DFT results

PBEsol gives InBPAs (P3m1) a formation energy from the elements of 0.14 eV/atom.
PBEsol predicts that a (11-20)-oriented TaWN2 surface (P3m1) (6.1-Å-thick slab) has an electron affinity χ of 3.91 eV.
r²SCAN predicts that Vac_Na⁰ in Na2PtC2 (P-3m1) (30-atom simulation cell) has an average nearest-neighbor outward relaxation at the defect site of 0.071 Å and a maximum host-atom displacement of 0.285 Å.
PBEsol gives Pt (Cmcm) a DOS within ~0.4 eV of EF of 1.567 states/eV per atom, an orientationally averaged unscreened plasma frequency of 8.322 eV and a direction-averaged ρλ of 3.885 10⁻¹⁶ Ω m². Measurements on Pt (fcc, Fm-3m) find a plasma energy of 5.15 eV (optical).
PBE gives Cu2ZnSnS4 (I-4) a computed widest band gap in the vicinity of the Fermi level of 0.526 eV and a computed ε(lowest unoccupied) − ε(highest occupied) of 0.049 eV.
PBE gives LiAg2Cd (Fm-3m) a computed bandgap energy of 0.00 eV.
r²SCAN gives a freestanding sheet of WMoS2Se2 (remark: doubtful) an electron affinity χ of 4.45 eV.
PBE0 predicts that Vac_Sc⁰ (site 1 of 2) in Y2Sc3InN6 (C2/m) (24-atom simulation cell) (remark: doubtful: the moment doesn't fit the electron count, so bands are partly filled on this k-mesh) has a computed widest band gap in the vicinity of the Fermi level of 1.130 eV, a computed ε(lowest unoccupied) − ε(highest occupied) of 0.000 eV, a total spin moment ms of the cell of 1.333 μB and a maximum spin magnetic moment on a single atom of 0.353 μB.